{"compound": "Mg6Tl2N", "space_group": "Fm-3m, no. 225", "method": "PET-OMat-S (machine-learned potential)", "formation energy [eV/atom]": -0.25}
{"compound": "VIr2Rh", "space_group": "P4/mmm, no. 123", "system": "biaxial ε∥ = -2%, (110) plane", "method": "PBEsol", "volume [Å³/atom]": 13.1}
{"compound": "matlockite-type BaFI", "space_group": "P4/nmm, no. 129", "method": "r2SCAN", "remark": "without LO-TO splitting", "highest zone-center phonon frequency [cm-1]": 248}
{"compound": "MgHg2ZnTe4", "space_group": "P3m1", "system": "+1.12% shear strain between [11-20] and [0001]", "method": "optB88-vdW", "calculated band gap [eV]": 0.19}
{"compound": "BaPd2Zn2", "space_group": "Fmmm, no. 69", "method": "HSE06", "volume [Å³/atom]": 21.7}
{"compound": "CdMg2S2Se", "space_group": "Imm2", "method": "vdW-DF3-opt2", "calculated smallest direct gap [eV]": 1.878}
{"compound": "Al2B3P4Sb", "space_group": "R3m, no. 160", "method": "PBEsol", "volume [Å³/atom]": 16.2}
{"compound": "InAl5N6", "space_group": "R3", "method": "r²SCAN0", "calculated smallest direct gap [eV]": 5.320}